bare W(110) versus methylated amorphous SiO2 (a model of SiOCH), with 2.8 Si-CH3 and 1.4 OH per nm², initial uptake of bis(ethylcyclopentadienyl)ruthenium after the inhibitor butanal (100 Pa; a full layer wherever it stays), precursor at 10 Pa by transition-state theory on optB88-vdW//r²SCAN+rVV10 (no better than guessing on published processes) (remark: r2SCAN+rVV10 missed its lab check on sticking probabilities; first steps on ideal surfaces, not a film's selectivity; one patch of a glass that a learned potential made; the slab may have a lower form; this approach missed its lab check on selectivity; uptake on SiOCH may be too high; uptake on W(110) may be too high) => base-10 logarithm of the uptake rate on W(110) relative to SiOCH at 250 °C -3.1, base-10 logarithm of the uptake rate on W(110) relative to SiOCH at 350 °C -3.5